{"compound": "tetragonal CuHg2GaTe4", "space_group": "No. 121", "method": "HSE06 + SOC", "undoped Seebeck coefficient (300 K) [μV/K]": -456, "undoped Seebeck coefficient (600 K) [μV/K]": -250, "undoped Seebeck coefficient (900 K) [μV/K]": -168}
{"compound": "monoclinic Ca2Si5N8", "space_group": "No. 9", "method": "r2SCAN", "computed non-polar reference's band gap [eV]": 3.25}
{"compound": "TaN on InAlAs2(110)", "method": "r2SCAN", "interface energy [J/m²]": 0.70}
{"compound": "hexagonal Tm6CoBi2", "space_group": "No. 189", "method": "r2SCAN+rVV10", "energy above hull [meV/atom]": 8}
{"compound": "Nb2IrB2", "space_group": "P4/mbm", "system": "193Ir Mössbauer spectrum", "method": "r2SCAN", "quadrupole splitting (Ir) [mm/s]": -0.90, "field gradient Vzz (Ir) [×10²¹ V/m²]": -5.84, "field gradient's asymmetry (Ir)": 0.00}
{"compound": "Cu2CdGeSe2S2", "space_group": "C2", "system": "F on S's site", "method": "DD-RSH-CAM", "transition level above valence band (+1/-1) [eV]": 1.25, "transition level below conduction band (+1/-1) [eV]": 0.38}
{"compound": "triclinic NpCl2F5", "space_group": "No. 2", "method": "r2SCAN+rVV10 shifted to the HSE06 gap", "refractive index at long wavelengths": 1.73, "electronic permittivity": 3.02, "refractive index at 589 nm": 1.79, "birefringence at long wavelengths": 0.258, "birefringence at 589 nm": 0.335, "onset of direct absorption at 1 per μm [eV]": 2.63}
{"compound": "tetragonal Ca3Ge2", "space_group": "No. 127", "method": "r2SCAN", "field gradient's asymmetry (Ge)": 0.52}